When the gas-phase reaction Hf(MeCp)2Me(OMe) + NH3 → Hf(MeCp)2Me(NH2) + MeOH is calculated with CCSD(T)//PBE0-D3(BJ) (remark: not checked against measurements), the ΔH_rxn at 298 K is 66.0 kJ mol⁻¹.
We ran r²SCAN-D4//PBE0-D3(BJ) on the gas-phase reaction SiMe2(NMe2)2 + NH3 → SiMe(NH2)(NMe2)2 + CH4 and found that its ΔH_rxn at 298 K is -67.6 kJ mol⁻¹.
When the gas-phase reaction Al(NEtMe)3 + HF → AlF(NEtMe)2 + HNEtMe is calculated with PBE0-D3(BJ) (remark: not checked against measurements), the ΔH_rxn at 298 K is -103.7 kJ mol⁻¹ and the ΔrS(298 K, 1 bar) is 40 J/(mol K).
When the gas-phase reaction SiMe3(NC4H8) + H2O → SiMe3(OH) + pyrrolidine (NC4H8: pyrrolidino) is calculated with CCSD(T)//PBE0-D3(BJ) (remark: not checked against measurements), the ΔH_rxn at 298 K is -36.7 kJ mol⁻¹.
We ran PBE0-D3(BJ)//ωB97X-D3(BJ) on the gas-phase protolysis RuCp2 + HI → RuCpI + CpH (remark: the same calculation in ωB97M-V missed its lab check on transition metals' reaction enthalpies) and found that its ΔrH(298 K) is 170.2 kJ mol⁻¹.
We ran ωB97M-V//ωB97X-D3(BJ) on the gas-phase abstraction Mo((CH3)3CN)2(N(CH3)2)2 + H → Mo(CH3C(CH2)(CH3)N)((CH3)3CN)(N(CH3)2)2 + H2 (remark: this method missed its lab check on transition metals' reaction enthalpies; a species has a lower, rearranged form) and found that its ΔrH(298 K) is -1.0 kJ mol⁻¹, its ΔG_rxn (100 °C, 1 bar) is -12.3 kJ mol⁻¹, its ΔG_rxn (200 °C, 1 bar) is -15.7 kJ mol⁻¹, its ΔG_rxn (300 °C, 1 bar) is -19.2 kJ mol⁻¹ and its ΔG_rxn (400 °C, 1 bar) is -22.8 kJ mol⁻¹.
When the gas-phase reaction TaH(OEt)4 → Ta(OEt)3 + EtOH is calculated with ωB97M(2)//PBE0-D3(BJ) (remark: not checked against measurements), the ΔH_rxn at 298 K is 248.1 kJ mol⁻¹.
When the gas-phase reaction MoCpEt(CO)3 + SiH4 → MoCpH(CO)3 + SiH3Et is calculated with CCSD(T)//PBE0-D3(BJ) (remark: not checked against measurements), the ΔH_rxn at 298 K is -66.9 kJ mol⁻¹.
We ran r²SCAN-D4//ωB97X-D3(BJ) on the gas-phase oxidative addition Ir(acac)(CO)2 + SiH2Cl2 → Ir(SiH2Cl)(acac)Cl(CO)2 (acac: acetylacetonate) (remark: the same calculation in ωB97M-V missed its lab check on transition metals' reaction enthalpies) and found that its ΔrH(298 K) is -5.9 kJ mol⁻¹.
When the gas-phase reaction Hf(CH3O)(MeCp)2(CH3) + HOSiH2OSiH2OH → Hf(OSiH2OSiH2OH)(CH3O)(MeCp)2 + CH4 (second reactant: a molecular model of a pair of neighbouring silanols; surface modeled: silica) is calculated with PW6B95-D3(BJ)//ωB97X-D3(BJ) (remark: not checked against measurements), the ΔrH(298 K) is -216.2 kJ mol⁻¹.
We ran PBE0-D3(BJ) on the gas-phase reaction Ir(hfac)(CO)2 → Ir(hfac)(CO) + CO (hfac: hexafluoroacetylacetonate) (remark: not checked against measurements) and found that its ΔrH(298 K) is 302.7 kJ mol⁻¹ and its entropy change of the reaction at 298 K and 1 bar is 164 J/(mol K).
We ran ωB97M-V//PBE0-D3(BJ) on the gas-phase reaction Zr(OEt)4 → Zr(OH)(OEt)3 + C2H4 (remark: not checked against measurements) and found that its ΔH_rxn at 298 K is 61.7 kJ mol⁻¹, its reaction Gibbs energy, ΔrG, at T = 298 K and p = 1 bar is 6 kJ mol⁻¹, its reaction Gibbs energy, ΔrG, at T = 500 K and p = 1 bar is -34 kJ mol⁻¹ and its reaction Gibbs energy, ΔrG, at T = 700 K and p = 1 bar is -75 kJ mol⁻¹.
We ran PBE0-D3(BJ)//ωB97X-D3(BJ) on MoO₂Cl₂ + SiH₄ → Mo(SiH₃O)(OH)Cl₂ (addition, gas phase) (remark: not checked against measurements) and found that its ΔrH(298 K) is -73.7 kJ mol⁻¹.
We ran ωB97M(2)//PBE0-D3(BJ) on the gas-phase reaction CH3CH(CH3)NCHCH3 → CH3CHCH3 + CH3CHN (remark: not checked against measurements) and found that its ΔrH(298 K) is 321.1 kJ mol⁻¹.
When the gas-phase reaction Ti(N(CH3)2)2Cl2 → TiH(N(CH3)2)Cl2 + CH3NCH2 is calculated with PBE0-D3(BJ) (remark: not checked against measurements), the ΔrH(298 K) is 232.6 kJ mol⁻¹ and the entropy change of the reaction at 298 K and 1 bar is 171 J/(mol K).
We ran optB88-vdW//PBE0-D3(BJ) on the gas-phase reaction H2O2 → H2 + O2 (remark: not checked against measurements) and found that its ΔrH(298 K) is 104.3 kJ mol⁻¹.